Simulation summary

| Crystal | Symmetry | Theory | Result |
|---|---|---|---|
| triclinic BaFeS2O8 | P-1 | r²SCAN+U | ρ 3.90 g/cm³; ΔE vs. competing phases 17 meV per atom |
| tetragonal PtCo8 | I4/mmm | DFT-r2SCAN | volume per atom 11.4 Å³/atom |
| trigonal Li5SCl3 | P3m1 | r²SCAN+rVV10 | magnetic moment per atom 0.00 Bohr magnetons per atom |
| rhombohedral Ni5Co7Lu6 | R-3m | DFT-r2SCAN | volume per atom 14.6 Å³/atom |
| tetragonal MnOF2 | P4/mbm | r²SCAN+U | magnetic moment per atom 0.75 Bohr magnetons per atom |
| tetragonal ZnBaO2 | I-42d | DFT-r2SCAN | r2SCAN electronic dielectric constant 4.17 |
| cubic MnCo2Se4 | Fd-3m | r²SCAN+rVV10 | largest atom-resolved magnetic moment 3.99 Bohr magnetons; saturation magnetic polarisation J_s 0.00 T; energy gain of the FM state over the most stable alternative spin configuration -63 meV per magnetic atom |
| monoclinic LiAsTe2 | Cc | DFT-r2SCAN | ρ 5.02 g/cm³; ΔE vs. competing phases 23 meV per atom; cohesive energy per atom 2.67 eV atom⁻¹ |
| tetragonal AuCuRb2Br6 | I4/mmm | HSEsol | formation energy -0.98 eV atom⁻¹ |
| orthorhombic NaPrC2O6 | Pmc21 | DFT-PBE | formation energy -2.11 eV atom⁻¹ |
| orthorhombic Sr2GeP4 | Fdd2 | DD-r²SCANH with spin-orbit coupling | difference between the lowest direct and fundamental band gaps (E_dir − E_g) in DD-r2SCANH 0.03 eV |
| rhombohedral BiNaF6 | R-3 | DD-r²SCANH with spin-orbit coupling | difference between the lowest direct and fundamental band gaps (E_dir − E_g) in DD-r2SCANH 0.01 eV |
| Cs3Bi | P63/mmc | DFT-PBE | formation energy -0.35 eV atom⁻¹ |
| monoclinic W2Mn3Cl12 | C2/m | r²SCAN+U+rVV10 | volume per atom 24.9 Å³/atom |
| trigonal SnCs2Sb2S6 | P-3 | DFT-HSE06 | calculated E_g 1.99 eV |
| CrWF6 | R3 | r²SCAN+U | ρ 5.38 g/cm³; ΔE vs. competing phases 103 meV per atom |
| BaCd2O3 | Pmmn | DFT-HSE06 | calculated E_g 1.73 eV |
| tetragonal CdClF | P4/nmm | DFT-HSE06 | calculated minimum vertical gap between the valence and conduction bands 4.07 eV |
| tetragonal Pt2FeMn | I4/mmm | DFT-r2SCAN | ρ 14.35 g/cm³; ΔE vs. competing phases 39 meV per atom; cohesive energy per atom 5.33 eV atom⁻¹; D(E_F) 0.38 per eV per atom |
| MnVF8 | C2/m | r²SCAN+U | ρ 3.35 g/cm³; ΔE vs. competing phases 90 meV per atom |
| MgIrPdGa | F-43m | DFT-r2SCAN | volume per atom 14.4 Å³/atom |
| monoclinic Lu2Ca2O5 | C2/m | DFT-r2SCAN | ρ 6.99 g/cm³; ΔE vs. competing phases 44 meV per atom; cohesive energy per atom 6.53 eV atom⁻¹ |
| orthorhombic In2SrS4 | Cmcm | r²SCAN+rVV10 | magnetic moment per atom 0.00 Bohr magnetons per atom |
| 2H-TaNaS2 | - | DFT-r2SCAN | magnetic moment per atom 0.00 Bohr magnetons per atom |